First-principles data

[transition-state theory on r2SCAN+rVV10] bare W(110), reaction [C2H5O]* + HfCl4 → Cl* + [C2H5O]HfCl3 at a full inhibitor layer of ethanol (bound by EtOH → C2H5O* + ½ H2; 6.7 per nm²), less one molecule per cell,, 1.48 nm² cell, gas at 10 Pa (remark: not checked against measurements; from a constrained structure, not a true saddle; the reference layer relaxed to a lower form; the top may be a constrained point on the way into the layer; with estimated vibrations): log10 of the prefactor of the reaction from the adsorbed state in s⁻¹ (250 °C) = 11.8, log10 of the rate constant of the reaction from the adsorbed state in s⁻¹ (250 °C) = 2.3
[r2SCAN with HSE06 band edges] gallium(III) nitride (GaN), Cr_Ga center (remark: a charge may not be stable; this method missed its lab check): highest stable charge = 3 e
[r2SCAN+rVV10] W_6 cluster on the clean α-Al2O3(0001) surface, before reaction with the surface (remark: this method missed its lab check; the flat form isn't level): energy of the heaped or upright form less the flat-lying form = -0.27 eV
[DD-RSH-CAM] ordered Hf0.5Zr0.5O2 (P-1), P_i center, alloy with ordered site occupancies (remark: a lower state may be missing; this method missed its lab check): transition level above valence band (+3/+1) = 4.41 eV, transition level below conduction band (+3/+1) = 2.11 eV, transition level above valence band (+1/-1) = 4.92 eV, transition level below conduction band (+1/-1) = 1.60 eV, transition level above valence band (-1/-3) = 5.22 eV, transition level below conduction band (-1/-3) = 1.30 eV
[transition-state theory on HSE06-D3(BJ)//r2SCAN+rVV10] amorphous HfO2 with 6.7 OH/nm², (cyclopentadienyl)tris(dimethylamido)hafnium adsorbed on a full inhibitor layer of hexafluoroacetylacetone (enol) (bound by Hhfac + OH* → C5HO2F6* + H2O; 2.5 per nm²), less one molecule per cell,, at a gas pressure of 10 Pa, in a 1.19 nm² simulation cell (remark: not checked against measurements; one patch of a glass that a learned potential made; the reference layer relaxed to a lower form; with estimated vibrations): log10 of the equilibrium fractional coverage by the intact molecule, ignoring reactions (250 °C) = -6.5
[r²SCAN] substitution of Si by C at the coincidence interface formed by the Si-terminated (111) surface of CoSi2 and the Ta-terminated (0001) surface of WC-type TaN, solute coverage 1 atom per 0.86 nm², 7:12 coincidence cell, 10.9° rotation, TaN strained -2.2% and -2.2% (remark: this method missed its lab check; an idealized interface, with no sites tried inside the TaN; the conductor would break within itself first): Rice-Wang change in the work of separation per solute atom (negative if embrittling) (solute on the CoSi2 fracture surface) = 1.65 eV, change in the work of separation per area (solute on the CoSi2 fracture surface) = 0.31 J/m²
[ωB97M-V//ωB97X-D3(BJ)] gas-phase dissociation GeH3(NMe2) → GeH2(NMe2) + H (remark: not checked against measurements): bond dissociation energy at 0 K = 3.33 eV
[ωB97M-V//ωB97X-D3(BJ)] gaseous BF3(OH2), name: aquatrifluoroboron (remark: not checked against measurements): adiabatic ionization energy (the cation is in loosely held pieces) = 12.12 eV, adiabatic electron affinity (the anion is in loosely held pieces) = 0.06 eV
[optB88-vdW//rev-vdW-DF2] reaction Ti(CH3CH(CH2)CH3)(N(CH3)2)2Cl* + H* → Ti(N(CH3)2)2Cl* + CH3CH(CH3)CH3* on Al-terminated γ-TiAl(110) (remark: the same calculation in rev-vdW-DF2 missed its lab check): activation barrier from the separately adsorbed reactants = 0.91 eV
[r²SCAN] monoclinic (P21/c) ZrO2 with B on 12.5% of the cation sites and compensating vacancies on 3.12% of the O sites, stress-free, one quasi-random Zr28B4O62 cell (remark: not checked against measurements): computed band gap (counting any defect levels) = 4.21 eV
[rev-vdW-DF2//r2SCAN+rVV10] α-cristobalite SiO2(101) terminated by 4.9 non-geminal single silanol groups per nm², reaction Ta-O-H* + HfCl4 → Ta-O-HfCl3* + HCl (next cycle's ligand exchange; following O-H* + TaCl5 → O-TaCl4* + HCl and then O-TaCl4* + H2O → O-TaCl3(OH)* + HCl and then O-TaCl3(OH)* + H2O → O-TaCl2(OH)2* + HCl and then O-TaCl2(OH)2* + H2O → O-TaCl(OH)3* + HCl and then O-TaCl(OH)3* + H2O → O-Ta(OH)4* + HCl; the grafted Ta is bonded to one O and one OH of the surface), 1.63 nm² surface cell (remark: not checked against measurements): adsorption energy before reaction (negative if bound) = -1.80 eV, reaction energy (from the separated reactants to the separated products) = -0.76 eV, reaction energy (from the separated reactants to the separated products, at the best site found) = -0.88 eV, reaction energy (from the separated reactants to the adsorbed products, before desorption) = -0.99 eV, desorption energy of the gaseous product = 0.23 eV
[r2SCAN-D4//ωB97X-D3(BJ)] gaseous SiMe2(OSiMe3), name: dimethyl(trimethylsiloxo)silicon (remark: not checked against measurements): vertical ionization energy = 7.11 eV, adiabatic ionization energy = 5.85 eV, vertical electron affinity = 0.18 eV, adiabatic electron affinity = 0.87 eV, anion vertical detachment energy = 1.53 eV
[one-shot HSE06 on r2SCAN+rVV10 orbitals and geometries] a free-standing (101) film of 6 cation layers cut from tetragonal (P42/nmc) HfO2, indexed on a 3.6 × 3.6 × 5.2 Å cell, bare, doped with 2 Lu for Hf and 1 O vacancy per 45 Å² cell, dopants in the outermost cation layer (remark: not checked against measurements; the doped film is only metastable): solution energy (taking up bixbyite Lu2O3 and giving off monoclinic HfO2) = -0.583 eV per Lu
[CCSD(T)-corrected RPA+rSE//r2SCAN+rVV10] PH3 adsorbed on Si(100)-(2×1) with one OH and one H per dimer, all OH on the same side of the row, molecular adsorbate, areal density 0.85 nm⁻² (remark: not checked against measurements): adsorption energy (negative if bound) = -0.31 eV
[B3LYP-D4/C-PCM with no outer waters] [Co(NH3)6]³⁺ dissolved in water, octahedral, spin multiplicity 1: N-H bond length of the most positive H = 1.025 Å, zero-point energy = 630.7 kJ/mol, coordination number of Co = 6
[r2SCAN-D4//ωB97X-D3(BJ)] the product complex of the gas-phase ligand exchange RuF5 + Si2H6 → RuHF4 + SiH3SiH2F, quartet (remark: not checked against measurements): enthalpy at 298 K relative to the separated reactants = -192.7 kJ/mol
[transition-state theory on rev-vdW-DF2//r2SCAN+rVV10 (no better than guessing on published processes)] Cu(111) (bare) versus SiOCH, represented by methylated amorphous SiO2 with 2.8 Si–CH3 and 1.4 OH per nm², initial uptake of RuO4 after the inhibitor methanesulfonic acid (100 Pa; a full layer wherever it stays), 10 Pa precursor partial pressure (remark: this method missed its lab check on sticking probabilities; first steps on ideal surfaces, not a film's selectivity; one patch of a glass that a learned potential made; the limits are for a further step that takes 1 s or no time; the slab may have a lower form; this approach missed its lab check on selectivity; uptake on Cu(111) is rough; uptake on SiOCH may be too low): lower limit of log10 of the uptake rate on Cu(111) over that on SiOCH (250 °C) = -0.6, upper limit of log10 of the uptake rate on Cu(111) over that on SiOCH (250 °C) = 1.4
[optB88-vdW//rev-vdW-DF2] Al(CH3CH(CH2)CH3)2I/Al3Ti(110) (Al-terminated) (remark: the same calculation in rev-vdW-DF2 missed its lab check on binding energies; some starts fell apart, so it may be short-lived): harmonic free energy of adsorption at 10 Pa (200 °C) = -0.01 eV, harmonic free energy of adsorption at 10 Pa (300 °C) = 0.29 eV, harmonic free energy of adsorption at 10 Pa (400 °C) = 0.59 eV
[rev-vdW-DF2] Ni(CH2CHCH) adsorbate on the NiAl(110) slab with mixed Al–Ni termination and a pre-existing Al adlayer of 12.8 atoms/nm², surface cell area 0.94 nm²: shortest bond from adsorbate Ni to surface Al = 2.38 Å, shortest bond from adsorbate C to surface Al = 2.02 Å, longest Ni-C bond length within the adsorbate = 2.16 Å, longest C-H bond length within the adsorbate = 1.11 Å, longest C-C bond length within the adsorbate = 1.50 Å
[r2SCAN-D4//ωB97X-D3(BJ)] gas-phase addition MoO2(acac)2 + H2O → MoO(acac)2(OH)2, acac: acetylacetonate (remark: not checked against measurements): reaction enthalpy at 298 K = 46.4 kJ/mol
[binary-encounter-Bethe (BEB) theory on Hartree-Fock orbitals with an ωB97M-V threshold] gaseous BrF, name: bromine monofluoride (remark: not checked against measurements): peak total electron-impact ionization cross section = 4.71 Å², electron energy at the peak of the ionization cross section = 80 eV
[B2GP-PLYP-D3(BJ)//ωB97X-D3(BJ)] I⁻ + SiH⁺ ion-pair channel of gas-phase SiHI under electron impact (remark: not checked against measurements): thermochemical threshold energy at 0 K = 7.93 eV
[r2SCAN with semicore states] a-In-Zn-O (cation ratio In:Zn = 1:1), Zn atom (bonded to 4 O at 1.89 to 1.98 Å), quenched structure 2, no defects (remark: such values missed their lab check; a learned potential made the glass): quadrupole coupling C_Q of ⁶⁷Zn = -16.2 MHz
[PBEsol] (Ca, H) co-doped anatase TiO2 (1 Ca_Ti + 2 H_i in 8 f.u.), most favorable arrangement found, P1 symmetry, no external stress, a ≤ b in the ideal anatase frame (remark: the same calculation in r2SCAN+rVV10 missed its lab check; the cell is polar, so this may be a frozen ferroelectric's response): soft-mode frequency along a = 263 cm-1, soft-mode frequency along b = 115 cm-1, soft-mode frequency along c = 259 cm-1, soft-mode share of the ionic permittivity along a = 0.15, soft-mode share of the ionic permittivity along b = 0.25, soft-mode share of the ionic permittivity along c = 0.25
[ωB97M-V//ωB97X-D3(BJ)] gas-phase dissociative electron attachment e⁻ + ZnEt(NHtBu) → Zn(NHtBu) + C2H5⁻ (remark: not checked against measurements): thermochemical threshold energy at 0 K = 3.26 eV
[r2SCAN-D4/SMD//B3LYP-D4 with no outer waters] aqueous ligand exchange [Ce(H2O)8]³⁺ + C2O4²⁻ → [Ce(C2O4)(H2O)6]⁺ + 2 H2O, ligand, in any protonation state: oxalate (remark: the same calculation in ωB97M-V/SMD missed its lab check; the method's mean absolute error on like measurements is 8.8 log units; Ce's f orbital was held fixed, which can move it by several kJ/mol): log10 of the binding constant at 25 °C = 14.5
[ωB97X-D3(BJ)] gaseous In(NMe2)2⁻, singlet, anion of: bis(dimethylamido)indium: zero-point energy = 4.348 eV
[optB86b-vdW] bilayer of α-In2Se3-type Ga2Se3 (fourfold side down) on α-In2Se3-type Ga2Se3 (fourfold side up) sliding from AcBbA BaAcB to AcBbA CbBaC stacking, stacking listed bottom to top, anions in uppercase (remark: not checked against measurements; sensitive to the choice of valence shells; a change to the β form may be easier than sliding): sliding barrier (out of AcBbA CbBaC stacking) = 19.23 meV per unit cell, sliding barrier per area (out of AcBbA CbBaC stacking) = 1.537 meV/Å², sliding barrier (out of AcBbA BaAcB stacking) = 13.03 meV per unit cell
[PBEsol on HSE06 geometries] zinc(II) oxide (ZnO), Cu_Zn center, charge 0, spin 1/2, about Cs symmetry, nucleus: O with 3 Zn at 1.96 to 1.97 Å and 1 Cu at 2.01 Å, 2.01 Å from the atom with the most spin (remark: not a gapped ground state in this method; its structure isn't quite that of the measured centre): isotropic ¹⁷O hyperfine coupling a = -4.56 MHz, axial ¹⁷O hyperfine coupling b (A∥ = a + 2b) = -5.83 MHz, quadrupole coupling eQVzz/h of ¹⁷O = 0.58 MHz, net spin on the atom (in its Voronoi cell) = 0.048 electrons
[r2SCAN with semicore states] amorphous InGaZnO4 (cooled at 270 K/ps), Ga atom (bonded to 5 O at 1.89 to 2.13 Å), defect-free, quenched sample 5 (remark: such values missed their lab check; a learned potential made the glass): quadrupole coupling C_Q of ⁷¹Ga = -23.6 MHz
[HSE06] O vacancy near the o-Hf0.5Zr0.5O2(100)/a-SiO2 interface, z = 4.4 Å into a-SiO2 (z = 0 at interface 1), bonding neighbors: 2 Si (remark: one site in one model): net spin moment (charge state +1) = 1 μB, shortest distance across the vacancy, Si-Si (charge state +1) = 5.67 Å, largest Hirshfeld spin of one atom, on Si (charge state +1) = 0.58 μB
[scalar-relativistic CCSD(T)] an isolated pair of neutral Cl and Ag atoms, lowest electronic state found, relative to the separate atoms (remark: not checked against measurements): interaction energy (1.3 Å apart) = 28.17 eV, interaction energy (1.4 Å apart) = 17.33 eV, interaction energy (1.5 Å apart) = 10.04 eV, interaction energy (1.6 Å apart) = 5.145 eV, interaction energy (1.8 Å apart) = -0.239 eV, interaction energy (2 Å apart) = -2.401 eV